Relaxed structures from a DFT study of interstitial O at the threading mixed (a+c) dislocation in AlN (P63mc)

They can include metastable forms and reference structures, such as a clean host or a free molecule. Learned potentials proposed many of the starting structures, and made any amorphous part.

The defect in the dipole's cell (Al336N336O), relaxed in r2SCAN:
673
Lattice="18.421 -18.8895 1.8583 18.7425 18.8895 -2.6399 0 0 9.9566" pbc="T T T"
N 22.889 11.657 -1.556
N 16.698 11.759 -1.472
Al 27.495 7.204 -1.428
N 19.824 11.705 -1.433
N 15.284 14.539 -1.36
Al 25.939 9.841 -1.281
N 21.551 14.378 -1.286
N 18.458 14.43 -1.249
Al 26.052 4.58 -1.073
Al 24.428 7.208 -1.095
Al 13.496 9.957 -1.145
Al 15.105 7.213 -0.998
Al 22.87 9.872 -1.011
Al 24.46 12.514 -1.029
N 20.388 17.099 -0.974
N 17.3 17.172 -0.962
Al 23.02 4.523 -0.856
Al 18.25 7.221 -0.889
Al 21.357 7.206 -0.92
Al 16.648 9.933 -0.943
Al 19.78 9.901 -0.898
Al 15.131 12.677 -0.934
Al 16.824 4.52 -0.799
Al 19.943 4.523 -0.775
Al 18.295 12.609 -0.798
Al 21.402 12.57 -0.83
Al 24.813 1.853 -0.694
Al 34.521 0.973 -0.582
Al 18.665 1.82 -0.58
Al 21.744 1.821 -0.608
Al 16.951 15.348 -0.6
Al 20.065 15.285 -0.579
Al 29.551 -0.474 -0.527
Al 23.575 -0.879 -0.384
Al 26.641 -0.8 -0.397
N 31.83 4.612 -0.353
Al 18.908 18.011 -0.263
Al 25.453 -3.56 -0.103
Al 9.443 0.448 -0.071
Al 33.413 3.713 -0.106
N 30.38 -4.265 -0.005
N 7.107 4.42 -0.009
Al 28.64 -3.442 0.118
Al 6.56 0.775 0.057
Al 3.51 0.865 0.068
Al 27.192 -6.232 0.196
Al 13.178 -3.692 0.232
N 8.842 7.111 0.31
Al 5.444 3.54 0.393
N 29.069 4.518 0.366
N 10.38 4.277 0.485
N 27.454 7.208 0.451
N 10.41 9.931 0.468
Al 30.356 -6.109 0.557
N 8.716 -4.679 0.626
Al 8.629 3.436 0.607
N 25.904 9.863 0.604
Al 11.767 -6.388 0.703
Al 7.204 6.214 0.707
N 11.966 7.128 0.659
N 7.171 -7.288 0.783
Al 30.639 3.634 0.762
N 26.031 4.558 0.805
Al 29.037 6.329 0.848
N 24.41 7.208 0.793
N 13.52 9.959 0.772
N 15.121 7.202 0.915
N 22.847 9.886 0.881
N 24.413 12.551 0.859
Al 10.258 -9.04 0.967
Al 10.271 -3.892 0.994
N 32.646 -1.532 0.969
N 27.869 1.92 1.046
N 13.672 4.417 0.966
N 23.024 4.51 1.036
Al 10.367 6.132 1.049
N 18.259 7.215 1.015
N 21.355 7.204 0.975
Al 27.479 8.975 1.022
N 16.658 9.935 0.963
N 19.773 9.909 1.001
N 15.151 12.689 0.974
Al 32.22 -3.377 1.127
N 31.254 1.67 1.146
N 16.843 4.5 1.109
N 19.958 4.51 1.125
N 18.283 12.625 1.104
N 21.37 12.595 1.066
Al 8.744 -6.429 1.195
N 5.818 -4.582 1.16
N 24.825 1.828 1.203
Al 11.938 8.984 1.204
N 34.485 1.047 1.32
N 12.498 1.612 1.33
N 15.598 1.764 1.314
N 18.686 1.803 1.322
N 21.763 1.805 1.291
Al 27.587 3.712 1.32
Al 25.979 6.34 1.29
N 20.015 15.318 1.322
N 16.91 15.363 1.302
N 29.563 -0.539 1.363
Al 13.553 6.264 1.421
Al 24.406 8.981 1.359
Al 13.516 11.795 1.369
N 7.795 -1.977 1.495
N 20.519 -0.909 1.533
N 23.599 -0.9 1.517
N 26.662 -0.842 1.504
Al 12.156 3.441 1.541
Al 22.918 6.308 1.531
Al 15.072 9.031 1.463
Al 21.326 8.992 1.546
Al 22.908 11.649 1.532
N 4.726 -1.84 1.603
N 11.321 -1.336 1.632
N 14.351 -0.999 1.635
N 17.436 -0.921 1.569
Al 24.591 3.635 1.621
Al 16.706 6.32 1.597
Al 19.828 6.316 1.629
Al 18.215 9.019 1.579
Al 16.687 11.735 1.595
Al 19.824 11.689 1.646
N 18.863 18.05 1.636
N 22.337 -14.384 1.718
N 19.222 -14.338 1.738
Al 7.381 -3.758 1.722
N 22.345 -3.62 1.739
Al 34.281 -0.788 1.658
Al 15.313 3.584 1.718
Al 21.53 3.614 1.744
Al 15.262 14.469 1.699
N 19.244 -3.619 1.757
N 25.478 -3.592 1.806
Al 31.321 -0.437 1.755
N 9.415 0.479 1.791
Al 26.404 0.987 1.849
Al 29.432 1.282 1.833
Al 18.437 3.616 1.773
N 33.35 3.818 1.791
Al 18.439 14.393 1.823
Al 21.54 14.352 1.797
N 16.168 -14.271 1.9
N 20.941 -11.684 1.879
N 24.089 -11.729 1.938
N 22.555 -9.017 1.942
N 20.942 -6.319 1.881
N 24.069 -6.318 1.924
N 16.174 -3.641 1.865
N 6.568 0.814 1.946
Al 23.338 0.917 1.928
Al 18.863 -17.984 1.961
N 17.842 -11.647 1.976
N 19.434 -8.993 1.963
N 17.843 -6.315 1.963
Al 4.39 -3.65 1.976
N 28.662 -3.463 2.021
Al 14.123 0.831 2.01
N 3.525 0.893 1.965
Al 17.187 0.895 1.991
Al 20.263 0.905 1.972
N 16.34 -8.991 2.129
N 25.701 -9.017 2.066
N 27.221 -6.249 2.107
N 13.153 -3.767 2.099
Al 33.017 2.035 2.075
Al 17.293 17.109 2.129
Al 20.369 17.066 2.104
Al 20.747 -15.294 2.222
N 14.761 -11.632 2.241
N 14.777 -6.352 2.182
Al 19.014 -1.807 2.21
Al 22.097 -1.802 2.186
Al 25.188 -1.764 2.199
Al 28.28 -1.633 2.215
Al 11.175 0.517 2.177
Al 17.678 -15.256 2.308
Al 15.946 -1.83 2.283
Al 9.489 -1.495 2.331
Al 6.346 -1.023 2.278
Al 3.245 -0.928 2.337
N 5.464 3.574 2.3
Al 22.484 -12.612 2.431
N 13.264 -8.989 2.44
Al 20.816 -4.508 2.382
Al 23.937 -4.495 2.408
Al 12.9 -1.976 2.394
Al 19.382 -12.578 2.457
Al 20.989 -9.9 2.518
Al 19.408 -7.201 2.528
Al 22.511 -7.208 2.502
N 30.407 -6.12 2.48
Al 17.741 -4.512 2.455
N 8.644 3.438 2.497
O 30.449 3.943 2.524
Al 16.323 -12.536 2.643
N 11.724 -11.625 2.65
Al 17.904 -9.881 2.62
Al 24.112 -9.923 2.563
Al 25.652 -7.186 2.61
N 11.715 -6.355 2.581
Al 27.115 -4.403 2.56
N 7.232 6.231 2.617
Al 16.344 -7.212 2.691
Al 14.719 -4.561 2.651
Al 8.199 1.593 2.651
Al 5.123 1.743 2.659
Al 2.048 1.804 2.667
N 28.953 6.378 2.73
Al 27.251 -9.936 2.759
N 10.207 -9.014 2.847
N 10.145 -3.671 2.764
Al 32.017 4.702 2.842
Al 14.835 -9.873 2.87
Al 28.801 -7.107 2.873
N 27.422 8.977 2.909
Al 13.28 -12.537 2.997
Al 13.295 -7.223 3.004
N 32.159 -3.403 2.997
N 10.421 6.132 2.971
N 8.689 -6.374 3.073
Al 11.704 -4.566 3.098
Al 30.422 -4.291 3.084
Al 7.11 4.38 3.053
N 11.973 8.97 3.121
N 27.491 3.684 3.188
N 25.922 6.321 3.18
N 24.365 8.97 3.248
Al 11.788 -9.88 3.253
N 13.58 6.248 3.332
N 13.542 11.8 3.286
Al 10.263 -7.265 3.441
N 12.139 3.45 3.434
Al 29.005 4.678 3.426
N 22.877 6.285 3.426
Al 8.812 7.098 3.371
N 15.09 9.027 3.374
N 21.306 8.986 3.442
N 22.889 11.657 3.422
N 34.244 -0.76 3.539
N 24.525 3.597 3.515
N 16.702 6.305 3.502
N 19.804 6.299 3.529
N 18.214 9.016 3.482
Al 10.382 9.924 3.53
N 16.705 11.745 3.503
N 19.826 11.701 3.545
N 7.282 -3.674 3.588
N 31.333 -0.385 3.631
N 15.291 3.563 3.625
N 21.48 3.582 3.643
Al 10.421 4.302 3.569
Al 27.481 7.241 3.562
N 15.305 14.493 3.609
Al 8.835 -4.637 3.743
N 26.309 0.942 3.744
N 29.256 1.343 3.701
N 18.402 3.59 3.677
Al 11.947 7.135 3.72
Al 25.935 9.851 3.697
N 18.462 14.42 3.728
N 21.552 14.376 3.692
N 23.268 0.872 3.827
Al 13.496 9.953 3.834
N 18.867 -17.948 3.859
Al 7.221 -7.274 3.878
N 4.324 -3.606 3.868
N 14.096 0.796 3.905
N 17.148 0.861 3.889
N 20.211 0.869 3.872
Al 26.039 4.592 3.912
Al 24.422 7.213 3.884
Al 24.459 12.517 3.95
Al 32.614 -1.626 3.977
N 33.171 2.057 3.957
Al 13.649 4.457 4.027
Al 15.105 7.211 3.981
Al 16.651 9.925 4.035
Al 22.869 9.874 3.968
Al 15.139 12.656 4.045
N 17.307 17.144 4.027
N 20.391 17.094 4.005
N 20.758 -15.267 4.123
N 18.972 -1.841 4.109
N 22.057 -1.839 4.086
N 25.157 -1.804 4.099
N 28.272 -1.65 4.098
N 11.156 0.547 4.052
Al 23.012 4.525 4.125
Al 18.25 7.219 4.09
Al 21.356 7.206 4.058
Al 19.78 9.899 4.08
Al 21.402 12.57 4.149
N 17.668 -15.219 4.201
N 15.904 -1.869 4.179
N 9.431 -1.389 4.234
N 6.288 -0.969 4.181
N 3.191 -0.882 4.238
Al 27.682 2.071 4.212
Al 16.822 4.519 4.18
Al 19.94 4.523 4.204
Al 18.296 12.602 4.179
N 22.496 -12.59 4.334
Al 5.833 -4.607 4.257
N 17.7 -4.539 4.348
N 20.787 -4.532 4.282
N 23.923 -4.517 4.315
N 12.881 -2.03 4.273
Al 24.764 1.852 4.296
N 19.38 -12.559 4.353
N 20.985 -9.892 4.417
N 19.384 -7.209 4.424
N 22.504 -7.216 4.406
Al 34.622 0.987 4.353
Al 12.5 1.676 4.4
Al 15.581 1.793 4.389
Al 18.661 1.82 4.399
Al 21.729 1.821 4.373
Al 16.949 15.33 4.381
Al 20.064 15.282 4.4
N 16.305 -12.508 4.53
N 17.884 -9.872 4.513
N 24.124 -9.917 4.471
N 25.665 -7.196 4.523
N 14.659 -4.593 4.535
N 27.123 -4.427 4.476
Al 29.577 -0.405 4.45
N 8.151 1.657 4.542
Al 17.395 -17.028 4.591
N 16.305 -7.218 4.58
Al 7.743 -2.052 4.594
Al 17.419 -0.898 4.646
Al 20.497 -0.892 4.61
Al 23.576 -0.88 4.595
Al 26.648 -0.794 4.584
N 2.025 1.848 4.562
N 5.089 1.791 4.558
N 27.279 -9.946 4.676
Al 4.699 -1.875 4.681
Al 11.293 -1.218 4.727
Al 14.338 -0.957 4.71
Al 31.767 1.152 4.673
N 30.17 2.002 4.733
N 31.896 4.669 4.671
Al 18.906 18.009 4.708
Al 19.256 -14.368 4.818
Al 22.358 -14.413 4.791
N 14.805 -9.855 4.757
N 28.834 -7.126 4.791
Al 19.232 -3.601 4.836
Al 22.326 -3.602 4.813
N 13.249 -12.469 4.885
N 13.241 -7.24 4.888
Al 16.174 -3.613 4.949
Al 25.455 -3.56 4.879
Al 9.445 0.447 4.906
Al 33.443 3.711 4.914
Al 16.216 -14.303 4.988
Al 20.955 -11.696 4.957
Al 24.084 -11.741 5.007
Al 19.446 -8.99 5.044
Al 22.55 -9.013 5.016
Al 17.851 -6.299 5.046
Al 20.935 -6.305 4.959
Al 24.052 -6.301 4.997
N 11.62 -4.64 4.967
N 30.382 -4.282 4.971
Al 6.565 0.774 5.035
Al 3.522 0.865 5.046
N 7.11 4.42 4.969
Al 17.877 -11.658 5.063
N 11.74 -9.873 5.135
Al 25.681 -9.015 5.133
Al 28.653 -3.431 5.105
Al 16.374 -8.979 5.218
Al 27.195 -6.229 5.176
Al 13.18 -3.689 5.21
Al 14.827 -11.616 5.329
N 10.204 -7.283 5.321
Al 14.801 -6.327 5.275
N 28.922 4.692 5.258
N 8.843 7.112 5.288
Al 5.448 3.54 5.371
N 27.434 7.257 5.445
N 10.41 9.933 5.447
Al 13.312 -8.987 5.535
Al 30.355 -6.118 5.538
Al 30.45 3.732 5.471
N 10.382 4.277 5.463
N 8.716 -4.673 5.605
Al 8.631 3.437 5.586
N 11.966 7.128 5.638
N 25.893 9.879 5.583
Al 11.779 -11.614 5.75
Al 11.767 -6.38 5.68
Al 7.205 6.215 5.686
N 7.17 -7.282 5.759
N 26.026 4.562 5.793
N 24.4 7.214 5.769
N 13.519 9.958 5.751
N 24.409 12.558 5.838
Al 10.253 -9.024 5.943
N 32.63 -1.625 5.871
N 13.672 4.417 5.944
Al 29.013 6.398 5.867
N 15.12 7.201 5.893
N 16.659 9.933 5.943
N 22.844 9.89 5.86
Al 10.271 -3.885 5.972
N 23.02 4.511 6.016
Al 10.367 6.133 6.027
N 18.259 7.215 5.994
N 21.353 7.205 5.954
Al 27.468 9.007 6.012
N 19.772 9.909 5.979
N 21.369 12.597 6.045
N 15.155 12.679 5.956
N 5.818 -4.58 6.138
Al 32.235 -3.429 6.067
N 27.819 1.967 6.075
N 16.843 4.5 6.087
N 19.956 4.51 6.104
N 18.283 12.625 6.083
Al 8.742 -6.422 6.173
N 24.809 1.823 6.188
Al 11.938 8.984 6.183
N 29.588 -0.501 6.302
N 34.652 1.011 6.251
N 12.498 1.612 6.308
N 15.598 1.764 6.293
N 18.685 1.802 6.301
N 21.758 1.804 6.271
Al 25.97 6.35 6.268
Al 24.402 8.986 6.338
Al 13.516 11.796 6.347
N 20.013 15.319 6.301
N 16.907 15.359 6.287
Al 27.607 3.762 6.363
Al 13.553 6.264 6.4
Al 15.072 9.031 6.441
N 17.414 -16.981 6.474
N 7.795 -1.975 6.474
N 17.436 -0.921 6.548
N 20.518 -0.91 6.511
N 23.596 -0.902 6.495
N 26.658 -0.834 6.475
N 31.764 1.13 6.545
Al 12.156 3.441 6.52
Al 22.915 6.309 6.511
Al 21.324 8.992 6.524
Al 22.905 11.652 6.511
N 4.727 -1.841 6.581
N 11.321 -1.337 6.61
N 14.351 -0.999 6.613
Al 34.254 -0.799 6.583
Al 24.589 3.633 6.601
Al 16.706 6.32 6.575
Al 19.827 6.315 6.608
Al 18.215 9.018 6.558
Al 16.689 11.734 6.575
Al 19.823 11.69 6.624
N 18.856 18.053 6.607
N 22.343 -14.383 6.695
N 19.232 -14.334 6.713
Al 7.38 -3.756 6.702
N 19.244 -3.619 6.736
N 22.345 -3.621 6.718
Al 29.666 1.484 6.708
Al 15.312 3.584 6.697
Al 21.528 3.613 6.724
Al 15.257 14.465 6.674
N 16.175 -3.64 6.843
N 25.478 -3.589 6.785
Al 31.316 -0.617 6.845
N 9.417 0.48 6.769
Al 26.421 1 6.837
Al 18.436 3.615 6.752
N 33.436 3.753 6.774
Al 18.438 14.395 6.802
Al 21.538 14.355 6.775
Al 18.897 -17.98 6.935
N 16.178 -14.269 6.872
N 20.944 -11.683 6.857
N 24.091 -11.728 6.916
N 19.435 -8.993 6.941
N 22.556 -9.016 6.92
N 17.844 -6.314 6.942
N 20.942 -6.319 6.86
N 24.07 -6.317 6.902
N 6.573 0.814 6.924
N 3.542 0.892 6.944
Al 23.335 0.915 6.911
N 17.845 -11.645 6.954
N 25.702 -9.015 7.044
Al 4.389 -3.649 6.954
N 28.67 -3.437 7.001
Al 14.123 0.831 6.988
Al 17.186 0.895 6.969
Al 20.26 0.904 6.952
N 16.343 -8.987 7.108
N 27.224 -6.242 7.085
N 13.154 -3.766 7.077
Al 33.252 1.962 7.108
Al 17.282 17.123 7.084
Al 20.363 17.07 7.079
Al 20.756 -15.293 7.199
N 14.766 -11.618 7.217
N 14.779 -6.349 7.16
Al 19.014 -1.807 7.188
Al 22.096 -1.804 7.164
Al 25.191 -1.759 7.173
Al 28.3 -1.579 7.165
Al 11.176 0.517 7.156
Al 17.694 -15.251 7.287
Al 15.945 -1.83 7.261
Al 9.488 -1.492 7.309
Al 6.346 -1.022 7.256
Al 3.245 -0.927 7.314
N 5.471 3.574 7.279
N 30.392 3.596 7.309
Al 19.386 -12.577 7.436
Al 22.487 -12.612 7.409
N 13.268 -8.982 7.42
Al 17.741 -4.512 7.433
Al 20.816 -4.509 7.36
Al 23.938 -4.494 7.386
Al 12.9 -1.976 7.373
Al 20.991 -9.899 7.496
Al 24.114 -9.921 7.542
Al 19.408 -7.201 7.507
Al 22.512 -7.208 7.48
N 30.407 -6.118 7.461
Al 27.124 -4.388 7.534
N 8.647 3.439 7.477
Al 16.324 -12.534 7.619
N 11.722 -11.604 7.63
Al 17.905 -9.88 7.599
Al 25.655 -7.181 7.587
N 11.716 -6.351 7.559
Al 14.72 -4.56 7.63
Al 8.202 1.593 7.63
Al 5.13 1.743 7.639
Al 2.068 1.802 7.647
N 7.233 6.231 7.595
Al 27.252 -9.934 7.737
Al 16.345 -7.21 7.67
N 10.146 -3.669 7.743
Al 31.919 4.521 7.695
N 10.204 -9.002 7.825
N 28.973 6.303 7.753
Al 14.839 -9.867 7.854
Al 28.801 -7.103 7.852
N 10.421 6.133 7.95
N 27.428 8.96 7.895
Al 13.285 -12.503 8.012
Al 13.297 -7.218 7.983
N 32.173 -3.432 7.954
Al 7.112 4.38 8.032
N 8.688 -6.369 8.052
Al 11.705 -4.563 8.076
Al 30.434 -4.28 8.06
N 11.973 8.973 8.099
Al 11.787 -9.864 8.232
N 27.524 3.686 8.234
N 25.919 6.313 8.152
N 24.366 8.967 8.227
N 13.58 6.249 8.311
Al 8.813 7.099 8.349
N 13.542 11.808 8.264
Al 10.263 -7.256 8.421
N 12.139 3.45 8.413
Al 29.151 4.53 8.418
N 22.878 6.285 8.406
N 15.089 9.03 8.352
N 21.306 8.987 8.42
N 34.217 -0.76 8.489
N 24.533 3.594 8.492
Al 10.421 4.302 8.547
N 16.702 6.306 8.481
N 19.804 6.299 8.508
N 18.212 9.02 8.462
Al 10.382 9.926 8.508
N 7.281 -3.67 8.568
N 15.292 3.563 8.603
N 21.485 3.582 8.622
Al 8.834 -4.633 8.722
N 31.255 -0.607 8.711
N 26.379 0.944 8.735
N 29.505 1.305 8.681
N 18.404 3.59 8.656
Al 11.948 7.136 8.698
N 18.92 -17.955 8.835
N 4.321 -3.603 8.847
N 23.294 0.877 8.811
Al 7.216 -7.263 8.859
N 14.096 0.795 8.884
N 17.151 0.861 8.868
N 20.22 0.87 8.852
Al 32.653 -1.649 9.015
N 11.155 0.547 9.031
N 33.086 2.044 8.967
Al 13.649 4.457 9.005
N 20.773 -15.267 9.103
N 18.972 -1.841 9.088
N 22.056 -1.837 9.065
N 25.15 -1.803 9.076
N 28.237 -1.67 9.075
Al 31.375 1.276 9.074
Al 27.87 2.004 9.099
N 17.703 -15.226 9.184
Al 5.83 -4.602 9.236
N 15.903 -1.87 9.158
N 9.429 -1.387 9.212
N 6.285 -0.967 9.159
N 3.187 -0.88 9.215
N 19.385 -12.558 9.333
N 22.498 -12.59 9.312
N 17.698 -4.541 9.327
N 20.786 -4.532 9.26
N 23.921 -4.518 9.293
N 12.88 -2.032 9.252
N 20.985 -9.891 9.396
N 24.124 -9.917 9.45
N 19.383 -7.21 9.403
N 22.503 -7.216 9.384
Al 12.5 1.675 9.378
Al 15.582 1.793 9.367
N 16.311 -12.517 9.506
N 17.883 -9.874 9.491
N 25.664 -7.197 9.501
N 14.657 -4.597 9.515
N 27.116 -4.433 9.451
N 8.148 1.657 9.521
N 2.003 1.846 9.546
N 5.081 1.791 9.538
Al 17.456 -17.042 9.575
N 16.302 -7.227 9.56
Al 7.741 -2.049 9.573
Al 17.419 -0.899 9.625
Al 20.497 -0.892 9.588
N 14.799 -9.883 9.741
N 27.279 -9.945 9.654
Al 4.695 -1.872 9.659
Al 11.291 -1.219 9.706
Al 14.337 -0.958 9.689
Al 19.271 -14.368 9.798
Al 22.364 -14.412 9.77
N 28.834 -7.123 9.77
Al 19.23 -3.602 9.814
Al 22.325 -3.601 9.791
N 13.248 -12.548 9.885
Al 20.958 -11.695 9.936
N 13.24 -7.252 9.868
Al 20.934 -6.305 9.937
N 11.621 -4.646 9.945
Al 16.173 -3.616 9.928
Al 16.239 -14.31 9.97
Al 17.877 -11.66 10.04
Al 24.085 -11.74 9.985
Al 19.445 -8.991 10.023
Al 22.55 -9.012 9.995
Al 17.848 -6.303 10.025
Al 24.051 -6.301 9.975
N 11.741 -9.904 10.114
Al 25.681 -9.016 10.111
Al 16.367 -8.992 10.196
Al 14.815 -11.66 10.312
N 10.205 -7.295 10.301
Al 14.799 -6.333 10.255
Al 13.309 -9.004 10.513
Al 11.791 -11.658 10.731
N 17.353 -16.999 11.478
